ilmenite sodium niobium oxide | r²SCANh | static k value 13.8; vs observed: NaNbO3 (perovskite, Pbcm): static permittivity 350
tetragonal Ni<sub>8</sub>Pt (space group I4/mmm) | DFT (r2SCAN) | V/N 11.1 Å³/atom
theta-Al2O3 (space group C2/m), temperature: 300, grain: 1 | hybrid DFT (HSE06) | largest eigenvalue of the κ<sub>l</sub> tensor at 300 K (HSE06 + BTE) 47.81 W m-1 K-1 | Tr(κ<sub>L</sub>)/3 of the isotope-pure crystal at 300 K from the phonon Boltzmann equation with HSE06 36.64 W m-1 K-1 | proportion of heat-carrying phonon scattering due to 4-phonon interactions at 300 K (Peierls-Boltzmann equation, HSE06 hybrid functional) 3.3 % | cutoff MFP giving half of the total lattice thermal conductivity at 300 K by the BTE with the HSE06 hybrid functional 49.7 nm | 300 K lattice thermal conductivity (LTC) along a from the Peierls–Boltzmann equation using HSE06 27.34 W m-1 K-1 | lattice thermal conductivity κ<sub>b</sub> at 300 K from HSE06 BTE calculations 47.81 W m-1 K-1; vs observed: Al2O3 (corundum, R-3c): thermal conductivity 0.3 W/(cm K) (in the basal plane, 298 K)
wolframite-type scandium orthotantalate | r²SCAN, of the electrons alone, at long wavelengths | n<sub>max</sub> − n<sub>min</sub> 0.099 | RI 2.159
tetragonal FeNi<sub>2</sub>Cu (space group P4/mmm) | DFT (r2SCAN) | mass density 8.83 g/cc | ΔE vs. competing phases 74 meV atom⁻¹ | E<sub>coh</sub> 4.48 eV/atom | DOS(E<sub>F</sub>) 0.58 per eV per atom
monoclinic Ag<sub>2</sub>HgP<sub>8</sub> (space group P2<sub>1</sub>/c) | r²SCAN+rVV10 | formation energy from the elements -0.01 eV/atom
calcite-type AlBO3 (space group R-3c) | HISS | theoretical electronic band gap at the HISS level 9.08 eV | theoretical HISS minimum direct gap minus fundamental gap 0.11 eV
triclinic Hg<sub>5</sub>S<sub>4</sub>O<sub>14</sub> (space group P-1) | hybrid DFT (HSE06) | theoretical bandgap energy 3.46 eV